First-principles data

With r2SCAN, we obtain for Co₄Ga₃Sc₂ [No. 12] an occupation n_3d per Sc atom of 2.1, an occupied Sc 3d band centre relative to EF of -2.23 eV, an occupation n_3d per Co atom of 7.9, an occupied Co 3d band centre relative to EF of -2.08 eV, an occupation n_4s per Ga atom of 1.2 and an occupied Ga 4s band centre relative to EF of -7.24 eV.

With r2SCAN+U, we obtain for MnO₄SiZn [No. 63] an occupation n_3d per Zn atom of 9.9, a DOS-weighted average of E − E_VBM over occupied Zn 3d states of -5.81 eV, an occupation n_3d per Mn atom of 5.2, a DOS-weighted average of E − E_VBM over occupied Mn 3d states of -2.26 eV, an occupation n_3p per Si atom of 0.9 and a DOS-weighted average of E − E_VBM over occupied Si 3p states of -5.67 eV.

Calculations on AlGa₂Ge₂PtSc₃ [No. 38] with r2SCAN yield an occupation n_4p per Ge atom of 3.2 and an occupied Ge 4p band centre relative to EF of -3.66 eV.

With r2SCAN, we obtain for AlB₈NbTi₂ [No. 191] an occupation n_2p per B atom of 2.6 and an occupied B 2p band centre relative to EF of -5.67 eV.

Calculations on CsInNpCl6 [P312] with r2SCAN+U yield an occupation n_5p per Cs atom of 6.0, a DOS-weighted average of E − E_VBM over occupied Cs 5p states of -7.26 eV, an occupation n_5s per In atom of 1.9, a DOS-weighted average of E − E_VBM over occupied In 5s states of -1.64 eV, an occupation n_5p per In atom of 0.7 and an occupation n_6d per Np atom of 2.1.

Calculations on NiSn₂Ta₆ [No. 189] with r2SCAN yield an occupation n_5p per Sn atom of 3.0 and an occupied Sn 5p band centre relative to EF of -3.82 eV.

Calculations on C₁₂H₉MnO₃S [No. 11] with r2SCAN+rVV10 yield an occupation n_3d per Mn atom of 5.9, a DOS-weighted average of E − E_VBM over occupied Mn 3d states of -2.18 eV, an occupation n_1s per H atom of 0.7, a DOS-weighted average of E − E_VBM over occupied H 1s states of -6.21 eV, an occupation n_2p per C atom of 2.7 and a DOS-weighted average of E − E_VBM over occupied C 2p states of -5.69 eV.

With r2SCAN+U, we obtain for F₆FeGe [No. 2] an occupation n_2p per F atom of 5.6 and a DOS-weighted average of E − E_VBM over occupied F 2p states of -5.36 eV.